First-principles data

According to DFT (r2SCAN), rocksalt zirconium mononitride (Fm$\bar{3}$m, cubic) has an electron-phonon coupling constant λ of 0.856 and an electronic MFP λ$_e$ (T = 300 K) of 4.724 nm. When it is measured, the electron–phonon coupling constant is 0.67.